Computed values

With ωB97M-V//r2SCAN+rVV10, we obtain for acetylacetone (enol) adsorbed on diamond(100)-(2×1), with one H on each dimer atom (adsorbed as the whole molecule, 0.99 per square nanometre) (remark: not checked against measurements) an adsorption energy (negative if bound) of -0.61 eV.